Simulation summary

* Fe2Co3Ge [P-3m1]: r2SCAN, from the Fermi surface mean plasma frequency 5.26 eV
* Co<sub>2</sub>Fe [I4/mmm]: r2SCAN, from the Fermi surface mean plasma frequency 7.16 eV
* SnHfCu<sub>2</sub> [P6<sub>3</sub>/mmc]: r2SCAN, from the Fermi surface mean plasma frequency 2.98 eV
* Co3AlSi5 [C2/c]: r2SCAN, from the Fermi surface mean plasma frequency 4.97 eV